First-principles data

Mo6ZnSi (space group Pm-3)
functional: r2SCAN
Fermi-level DOS projected onto Mo 4d orbitals (per eV per Mo atom): 0.47
Fermi-level DOS projected onto Zn 3d orbitals (per eV per Zn atom): 0.024
Fermi-level DOS projected onto Si 3p orbitals (per eV per Si atom): 0.13

NbFeSn₂ (space group I4mm)
functional: r2SCAN
5p-projected electron count per Sn site in the occupied bands: 2.7
occupied Sn 5p band center relative to the Fermi level: -3.74 eV

CrV₄S₈ (space group P6₃/mmc)
functional: r2SCAN shifted to the HSE06 gap
long-wavelength index of refraction: 4.27
ion-clamped dielectric constant: 18.3
real part of the complex refractive index at 589 nm: 3.56
optical anisotropy Δn in the long-wavelength limit: 0.773
birefringence at a wavelength of 589 nm: 0.763
E_onset (direct absorption, α = 1/μm): 0.97 eV

La₃Ag (space group Imm2)
functional: r2SCAN
spectral reflectance R(λ) at 450 nm: 62 %
spectral reflectance R(λ) at 550 nm: 70 %
spectral reflectance R(λ) at 633 nm: 70 %
spectral reflectance R(λ) at 650 nm: 72 %

Ba2La(CO3)3F (space group P21/m)
functional: r2SCAN
B/G ratio: 2.16
P-wave velocity VP: 4.96 km/s
sound velocity vT (shear mode): 2.65 km/s
average sound speed v_avg: 2.96 km/s
ΘD: 369 K
minimum lattice thermal conductivity: 1.0 W m-1 K-1

AgAl₅ (space group P-3m1)
functional: r2SCAN
Al–Al nearest-neighbor distance: 2.80 angstrom
closest Ag–Al contact distance: 2.81 angstrom

Bi₂NiPtO₆ (space group R3)
functional: r2SCAN+U
closest Pt–O contact distance: 2.01 angstrom
closest Ni–O contact distance: 2.04 angstrom
closest Bi–O contact distance: 2.33 angstrom

K₂RhH₂F₈ (space group P2₁/c)
functional: HSE06
maximum absolute site-projected moment within Rh spheres: 0.60 Bohr magnetons